Simulation summary

Si vacancy near the interface of SiO2 on the polar faces of 4H-SiC (model 4), 4H-SiC(000-1)/SiO<sub>2</sub>, C face, interface 2, 3.8 Å inside the SiC, site coordination 4 C by HSE06 hybrid DFT (remark: one site in one model; one charge is only metastable; this method missed its lab check) → fixed-geometry -3 → -4 level above the valence-band edge of 4H-SiC 3.72 eV, E(q = -4, geometry of q = -3) − E(q = -4, relaxed geometry) 0.45 eV, fixed-geometry -4 → -3 level above the valence-band edge of 4H-SiC 2.89 eV, E(q = -3, geometry of q = -4) − E(q = -3, relaxed geometry) 0.37 eV, configuration-coordinate difference ΔQ between the -3 and -4 charge states 0.9 amu^½ Å